Computed values

At the DD-RSH-CAM with spin-orbit coupling level, ScInBr6 (scandium indium bromide) (space group R3) shows a computed Eg^dir − Eg (DD-RSH-CAM) of 0.00 eV.
At the DD-RSH-CAM with spin-orbit coupling level, CsCaI3 (cesium calcium iodide) (space group Cmcm) shows a computed Eg^dir − Eg (DD-RSH-CAM) of 0.18 eV.
According to DD-RSH-CAM with spin-orbit coupling, KSnSb (space group P63mc) has a computed Eg^dir − Eg (DD-RSH-CAM) of 0.09 eV.
At the DD-RSH-CAM with spin-orbit coupling level, wurtzite CdTe shows a computed Eg^dir − Eg (DD-RSH-CAM) of 0.00 eV.
According to DD-RSH-CAM with spin-orbit coupling, TlInSe2 (thallium indium selenide) (space group I4/mcm) has a computed Eg^dir − Eg (DD-RSH-CAM) of 0.00 eV.
At the DD-RSH-CAM with spin-orbit coupling level, NaAsSe2 (space group Pm) shows a computed Eg^dir − Eg (DD-RSH-CAM) of 0.07 eV.
At the DD-RSH-CAM with spin-orbit coupling level, MgAl2Te4 (magnesium aluminum telluride) (space group I-42m) shows a computed Eg^dir − Eg (DD-RSH-CAM) of 0.00 eV.
At the DD-RSH-CAM with spin-orbit coupling level, TlInBr2 (thallium indium bromide) (space group Pmmn) shows a computed Eg^dir − Eg (DD-RSH-CAM) of 0.00 eV.
At the DD-RSH-CAM with spin-orbit coupling level, Pb2IF3 (space group P4/nmm) shows a computed Eg^dir − Eg (DD-RSH-CAM) of 0.00 eV.
According to DD-RSH-CAM with spin-orbit coupling, Sn3NBr3 (space group P-6) has a computed Eg^dir − Eg (DD-RSH-CAM) of 0.31 eV.
According to DD-RSH-CAM with spin-orbit coupling, CsAgTe (cesium silver telluride) (space group P63/mmc) has a computed Eg^dir − Eg (DD-RSH-CAM) of 0.00 eV.
At the DD-RSH-CAM with spin-orbit coupling level, LiAgBr2 (space group R-3m) shows a computed Eg^dir − Eg (DD-RSH-CAM) of 0.18 eV.
According to DD-RSH-CAM with spin-orbit coupling, RbSCN (space group Cm) has a computed Eg^dir − Eg (DD-RSH-CAM) of 0.00 eV.
According to DD-RSH-CAM with spin-orbit coupling, TlMgCl3 (thallium magnesium chloride) (space group Pm-3m) has a computed Eg^dir − Eg (DD-RSH-CAM) of 0.00 eV.
According to DD-RSH-CAM with spin-orbit coupling, RbLi2AcF6 (rubidium lithium actinium fluoride) (space group P4/mmm) has a computed Eg^dir − Eg (DD-RSH-CAM) of 0.07 eV.
According to DD-RSH-CAM with spin-orbit coupling, MgIn2Se4 (magnesium indium selenide) (space group R-3m) has a computed Eg^dir − Eg (DD-RSH-CAM) of 0.00 eV.
According to DD-RSH-CAM with spin-orbit coupling, KCaIBr2 (space group Cmcm) has a computed Eg^dir − Eg (DD-RSH-CAM) of 0.00 eV.
According to DD-RSH-CAM with spin-orbit coupling, K3SbS4 (space group I-43m) has a computed Eg^dir − Eg (DD-RSH-CAM) of 0.18 eV.
At the DD-RSH-CAM with spin-orbit coupling level, SiAsCl2 (space group C2/m) shows a computed Eg^dir − Eg (DD-RSH-CAM) of 0.14 eV.
At the DD-RSH-CAM with spin-orbit coupling level, Zn2GaAsTe2 (space group Imm2) shows a computed Eg^dir − Eg (DD-RSH-CAM) of 0.00 eV.
At the DD-RSH-CAM with spin-orbit coupling level, chalcopyrite ZnGeAs2 (space group I-42d) shows a computed Eg^dir − Eg (DD-RSH-CAM) of 0.00 eV.
According to DD-RSH-CAM with spin-orbit coupling, AgGaSiTe4 (space group I-4) has a computed Eg^dir − Eg (DD-RSH-CAM) of 0.35 eV.
At the DD-RSH-CAM with spin-orbit coupling level, PbBr2 (space group Fm-3m) shows a computed Eg^dir − Eg (DD-RSH-CAM) of 0.81 eV.
According to DD-RSH-CAM with spin-orbit coupling, Rb2(N3)Br (space group I4/mmm) has a computed Eg^dir − Eg (DD-RSH-CAM) of 0.00 eV.